r2SCAN+SOC gives Cu2Mo3Se4 in P-1 (r2SCAN structure, axes a < b < c) a ρλ product (constant mean free path, from the direction-averaged conductivity) of 80.5 ×10⁻¹⁶ Ω m². ωB97X-D3(BJ) predicts that gaseous TeO(OH)2⁻ (doublet, anion of: dihydroxooxotellurium) has a minimum Te–O distance between central atom and ligand of 1.823 Å, a maximum centre-to-ligand Te–O distance of 2.101 Å, a minimum O-Te-O angle of 90 degrees and a maximum O–Te–O valence angle of 179 degrees. r2SCAN with semicore states predicts that an O atom (bonded to 2 In and 3 Zn at 1.96 to 2.37 Å) in amorphous In-Ga-Zn-O (In:Ga:Zn = 5:1:3) (defect-free quenched configuration #2) (remark: such values missed their lab check; a learned potential made the glass) has a ¹⁷O NMR quadrupolar coupling parameter C_Q of 1.30 MHz. HSE06 hybrid DFT predicts that orthorhombic Pca2_1 Hf0.5Zr0.5O2:Mg (3.12% of cation sites) with compensating vacancies on 1.56% and additional uncompensated vacancies on 3.12% of the O sites (cell and ions relaxed to zero stress, single Zr16Hf15MgO61 SQS cell) (remark: not checked against measurements) has a polycrystalline bulk modulus in the Hill approximation of 194 GPa and a shear modulus (Voigt–Reuss–Hill average) of 99 GPa. HSE06-D3(BJ)//r2SCAN+rVV10 predicts that the reaction Ru(chd)(CO)3 → Ru(chd)(CO)2* + CO (Ru(chd)(CO)3 = tricarbonyl(1,3-cyclohexadiene)ruthenium) at a full inhibitor layer of acetic acid (bound by AcOH + NH2* → C2H3O2* + NH3; 4.3 per nm²), less one molecule per cell, on a-Si3N4 with 4.3 NH2/nm² and 4.3 NH/nm² (cell footprint 1.16 nm²) (remark: not checked against measurements; an unconfirmed saddle; its edge-sharing tetrahedra may be unusually reactive; one patch of a glass that a learned potential made; the slab has a lower form) has a transition-state energy relative to the separated reactants of 0.93 eV, an activation barrier from the adsorbed state of 1.68 eV and a change in transition-state energy on inhibition, inhibited minus uninhibited, most favourable site on each surface of 0.13 eV. harmonic transition-state theory on rev-vdW-DF2 gives CH2CH(a) → CH2C(a) + H(a) on the Al-terminated (110) face of Al3Ta (remark: this method missed its lab check on barriers) a log10(k_f/s⁻¹) at 200 °C of 6.2, a log10(k_f/s⁻¹) at 300 °C of 7.4, a log10(k_f/s⁻¹) at 400 °C of 8.2 and a log10 k_b (s⁻¹ per site, unit coverages) at 300 °C of 10.0. HSE06 (relaxed in HSE06) gives H interstitial in an amorphous In-Zn mixed oxide (In:Zn = 1:5 by moles of metal) (realization no. 4 of the 150-atom cell, electron chemical potential at the CBM, atomic reference ½H2) (remark: a learned potential made the glass; not checked against measurements; includes a lasting rearrangement of the glass) a formation energy at the energetically preferred site for a hydroxyl beside a pair of trapped electrons, net charge -1 of 0.41 eV. transition-state theory on optB88-vdW//r2SCAN+rVV10 gives tricarbonyl(trimethylenemethane)ruthenium adsorbed on a full inhibitor layer of trimethoxy(propyl)silane (bound by Si(nPr)(OMe)3 → SiC5H13O2* + CH3O*; 1.3 per nm²), less one molecule per cell, on bare (001) face of TiSi2 in the C54 structure (Strukturbericht notation) (surface cell area 1.57 nm², p = 10 Pa) (remark: not checked against measurements; the slab has a lower form; with estimated vibrations) a log10 of the equilibrium fractional coverage by the intact molecule at 250 °C, ignoring reactions of 0.0. r2SCAN meta-GGA gives Y on Al's site in B2 RuAl in Pm-3m (remark: not checked against measurements) a defect relaxation volume of 12.3 Å^3, a dE_f/dε for biaxial strain in the (001) plane, tension positive of -182 meV/% and a strain coefficient of the formation energy for uniaxial stress along [100], tension positive of -62 meV/%. rev-vdW-DF2 gives C2H4* on Ir(111) (1.03 nm² of surface per periodic cell) (remark: at best metastable in rev-vdW-DF2; a forced packing, past saturation) a coverage-averaged adsorption energy at 8.7/nm², per adsorbate, negative when stable of 0.50 eV. r2SCAN meta-GGA predicts that Mn at the Σ3 symmetric tilt boundary with (112) boundary plane and [1-10] tilt axis in fcc Cu (solute replacing Cu at the GB plane, 0.63 nm² of boundary per solute atom) (remark: this method missed its lab check) has a dopant or impurity segregation energy, bulk Cu substitutional site as zero (negative if trapped) of 0.01 eV. PBE0-D3(BJ) on r2SCAN+rVV10 geometries predicts that one NH3 molecule in hydrogenated amorphous silicon nitride (SiN:H) with 20% H (modelled as Si44N62H26) (at one cell's lowest site, centred 2 Å from the nearest atom of the undisturbed glass, closest contact N to H 1.86 Å) (remark: not checked against measurements; the glass is a bond-switching model; for the intact gas, which may also react with the glass) has a dissolution energy (referenced to the free gas, negative if favorable) of -0.79 eV. DD-r2SCAN gives a pair made of a copper interstitial and substitutional magnesium on the hafnium site (Cu_i–Mg_Hf) in baddeleyite-type HfO2 (ground-state configuration in each charge state) (remark: not checked against measurements) a (+/0) thermodynamic transition level above the valence band edge of 1.44 eV, a pressure coefficient of ε(+1/0) − E_V of 4 meV/GPa and a pressure derivative of the (+1/0) level depth below the conduction-band minimum of 4 meV/GPa. PBEsol on rescaled r2SCAN geometries gives a suspended (010)-oriented film, 1.17 nm in thickness, of NiSi in No. 62 (slab of 7 atomic layers, ordered N adlayer (3.5 atoms/nm²) on the top surface) (remark: this method missed its lab check on elements' work functions) a work function Φ averaged over both faces of 4.76 eV. B2GP-PLYP-D3(BJ)//ωB97X-D3(BJ) gives gaseous H2CN (name: methaniminyl radical) (remark: not checked against measurements) a vertical IE of 10.65 eV, an adiabatic ionization potential with rearrangement of the cation of 7.33 eV, a vertical electron affinity of 0.33 eV and an E(neutral) − E(anion) at the anion's equilibrium geometry of 0.55 eV. ωB97M-V//ωB97X-D3(BJ) gives the fragmentation of gaseous SiF2(SH) into SiF2 and SH⁻ upon electron capture (remark: not checked against measurements) a thermochemical threshold at 0 K of -0.67 eV. r2SCAN meta-GGA predicts that one H atom captured in an O vacancy in a-InGaZnO_x (In:Ga:Zn = 1:3:6) (H attached to both Ga (1.64 Å) and Zn (2.11 Å), 2.62 Å from the closest O, charge state q = +1) (remark: a learned potential made the glass; this method's wavenumbers just missed their lab check) has a highest harmonic vibrational frequency of H of 1554 cm⁻¹ and a H Bader charge of -0.45 e. PBEsol (partly with r2SCAN force constants) + T-matrix and Boltzmann transport gives As on O's site in wurtzite BeO in P63mc (charge -1, no free-carrier scattering, 1e20 defects/cm³) (remark: the same calculation in r2SCAN missed its lab check on dopants that give free carriers; the change in the bonds probably reaches beyond the atoms calculated) a mean inverse phonon lifetime at 3 THz from the defect mass difference alone of 3.6 ns⁻¹, a mean inverse phonon lifetime at 4 THz from the defect mass difference alone of 19 ns⁻¹, a mean inverse phonon lifetime at 6 THz from the defect mass difference alone of 300 ns⁻¹, a mean inverse phonon lifetime at 8 THz from the defect mass difference alone of 130 ns⁻¹, a mean inverse phonon lifetime at 12 THz from the defect mass difference alone of 56 ns⁻¹ and a mean inverse phonon lifetime at 16 THz from the defect mass difference alone of 77 ns⁻¹. ωB97M-V//PBE0-D3(BJ) predicts that gaseous Se(OH) has a spin multiplicity of the ground state of 2. DFT-LDA predicts that rutile-type TiO2 ((100) film at -1% biaxial strain, space group Pnnm, the ideal rutile cell's axes, single domain at 0 K and fixed strain) (remark: the same calculation in r2SCAN+rVV10 missed its lab check; undoped rutile TiO2 comes out much too soft) has an effective out-of-plane k value over ±1 MV/cm of 167, an induced out-of-plane polarisation at a field of 1 MV/cm of 14.72 μC cm⁻² and an energy stored per unit volume at a through-thickness field of 1 MV/cm of 6.95 J/cm³. r2SCAN on HSE06 geometries gives a pair made of a silicon monovacancy and substitutional oxygen on the carbon site (VSi–OC) in 4H-SiC (4H polytype, charge +1, spin 3/2, on the hexagonal site of C and the quasi-cubic site of Si, about Cs symmetry, nucleus: Si with 4 C at 1.83 to 1.89 Å, 1.83 Å from the atom with the most spin, mean of 2 alike) (remark: a state with opposed spins is lower; not HSE06's ground state) a Voronoi spin population of the atom of 0.006 electrons. transition-state theory on ωB97M-V//r2SCAN+rVV10 gives the reaction O-H* + Ru(tmm)(CO)3 → O-Ru(CO)3(tmm·H)* (Ru(tmm)(CO)3 = tricarbonyl(trimethylenemethane)ruthenium) at a full inhibitor layer of trimethoxy(propyl)silane (bound by Si(nPr)(OMe)3 + H* → SiC5H13O2* + CH4O; 2.3 per nm²) on hydroxylated monoclinic ZrO2 (-111) surface with a bridging OH density of 4.5 nm⁻² (surface cell area 1.33 nm², p = 10 Pa) (remark: not checked against measurements; from a constrained structure, not a true saddle; the final products' energy is unknown; with estimated vibrations) a log10(net TOF / s⁻¹) at 150 °C, without competing reactions of -39.1, a log10(net TOF / s⁻¹) at 250 °C, without competing reactions of -31.7 and a log10(net TOF / s⁻¹) at 350 °C, without competing reactions of -26.7. r2SCAN with semicore states gives an O atom (bonded to 1 In, 2 Ga and 1 Zn at 1.91 to 2.31 Å) in amorphous In-Ga-Zn-O (In:Ga:Zn = 2:1:1) (defect-free quenched configuration #1) (remark: such values missed their lab check; a learned potential made the glass) a ¹⁷O NMR quadrupolar coupling parameter C_Q of 2.61 MHz. HSE06 + Boltzmann transport with a constant mean free path predicts that Ni2LaGe2 in No. 139 (cell and coordinates from the r²SCAN meta-GGA) (remark: the same calculation in r2SCAN missed its lab check) has an ordinary R_H (B ∥ a, B → 0, 295 K) of 2.17 ×10⁻¹⁰ m³/C, a R_H (ordinary, B → 0, B ∥ c, T = 295 K, negative if electron-like) of -1.09 ×10⁻¹⁰ m³/C and a direction-averaged ordinary low-field Hall coefficient R_H at 295 K (negative for electrons) of 1.09 ×10⁻¹⁰ m³/C. optB88-vdW//r2SCAN+rVV10 predicts that the reaction HfCp2Cl2 → C10H9Cl2Hf* + H* (by C-H scission; HfCp2Cl2 = dichlorobis(cyclopentadienyl)hafnium) at a full inhibitor layer of acetylacetone (enol) (bound by Hacac → C5H7O2* + ½ H2; 2.5 per nm²), less one molecule per cell, on bare Ru(0001) (1.57 nm² cell) (remark: not checked against measurements) has a transition-state energy relative to the separated reactants of -0.12 eV, an activation barrier from the adsorbed state of 1.01 eV, a change in transition-state energy on inhibition, inhibited minus uninhibited, most favourable site on each surface of 1.25 eV and a reaction energy with the products still adsorbed, referenced to the separated reactants of -0.42 eV. HSE06 hybrid DFT predicts that polar orthorhombic (Pca21) HfO2 with Sn on 6.25% of the cation sites (stress-free, one quasi-random Hf30Sn2O64 cell, single domain, axis 1 the long one and 3 along the polarization as counted from fluorite) (remark: not checked against measurements) has an elastic stiffness coefficient c11 (Voigt notation) of 314 GPa, an elastic stiffness coefficient c22 (Voigt notation) of 411 GPa, an elastic stiffness coefficient c33 (Voigt notation) of 399 GPa, an elastic stiffness coefficient c23 (Voigt notation) of 123 GPa, an elastic stiffness coefficient c13 (Voigt notation) of 74 GPa and an elastic stiffness coefficient c12 (Voigt notation) of 118 GPa. rev-vdW-DF2 predicts that an ordered monolayer of the carboxylic acid C3H6O2 (R-COOH → RCOO* + H*, R = ethyl, H* on a surface anion) on clean α-Al2O3(0001) surface (remark: this kind of calculation missed its lab check; at one density or more, a surface atom has sunk, which raises the work function, and another form may be as low) has an energetically most favorable coverage on a per-molecule basis (out of 2.56, 3.41 and 5.11) of 3.41 molecules/nm². r2SCAN+rVV10 + harmonic transition-state theory on rescaled r2SCAN geometries and vibrations predicts that interstitial fluorine (F_i) diffusion in WN in No. 221 (at rest F takes a site of N and pushes that atom out, under 1 bar each of HF and H2, as if the solution stayed dilute and no compound formed) (remark: not checked against measurements; the lowest interstitial has a host atom off its site, which may take a high barrier to reach; in the undisturbed crystal it would dissolve less, bind to vacancies much more strongly and perhaps move faster; a lower path may have been missed; reaching this path from the most stable site may cost more) has a base-10 logarithm of the permeability in atoms per meter per second at 100 °C of -66.6, a base-10 logarithm of the permeability in atoms per meter per second at 400 °C of -29.1 and a base-10 logarithm of the permeability in atoms per meter per second at 800 °C of -11.7. transition-state theory on HSE06-D3(BJ)//r2SCAN+rVV10 predicts that tricarbonyl(trimethylenemethane)ruthenium adsorbed on amorphous Si2N2O with 1.7 NH2, 3.4 OH and 3.4 NH per nm² (1.18 nm² cell, gas at 10 Pa) (remark: not checked against measurements; one patch of a glass that a learned potential made; the slab has a lower form) has a log10 of the equilibrium fractional coverage by the intact molecule at 250 °C, ignoring reactions of -6.5. r2SCAN+rVV10 predicts that the etch step *ReO + *O → ReO2(g) (the Re is an adatom, and takes O from the terrace) on Re(0001) at a terrace loading of 1.0 O/nm² (simulation cell with a 1.05 nm² cross-section parallel to the surface) has a ΔZPE‡ of -0.02 eV. r2SCAN on r2SCAN+rVV10 geometries predicts that a surface O atom (bonded to Zn and Ga, and to B of the adsorbate; 0.5 Å below the adsorbate-free surface's top heavy atom) beside intact adsorbed BF3 on amorphous InGaZnO4 surface with OH at an areal density of 6.9 nm⁻² (adsorbate coverage of 0.86 per nm²) (remark: one small patch, and a learned potential made the glass; the surface is metastable, as it has a lower form; partly dissociated, with a bond stretched by over 18%; a bond of the surface opens) has an atoms-in-molecules (AIM) charge on O in the ground state of -1.44 e and a net Bader charge of the core-ionized oxygen atom, core-hole charge included of -0.85 e. transition-state theory on rev-vdW-DF2//r2SCAN+rVV10 predicts that the reaction SiH2Cl2 → SiH2Cl* + Cl* on bare Si0.5Ge0.5(100), with buckled dimers (p(2×2)) (1.22 nm² cell, gas at 10 Pa) (remark: this method missed its lab check on sticking probabilities; a lower path may exist; a lower, reacted state exists; one random arrangement of the alloy) has an Arrhenius activation energy E_a with the adsorbed state as initial state, T = 250 °C of 0.20 eV, a decadic logarithm of the rate coefficient in s⁻¹ for reaction out of the adsorbed state at 250 °C of 9.7, a log10(k_rev/s⁻¹) at 250 °C of -1.6 and a log10 of forward reaction events per site per second at 250 °C, disregarding the reverse reaction of 1.3.